Within PBEsol, hexagonal rhodium monoboride is found to have a volume of 10.0 Å³ per atom.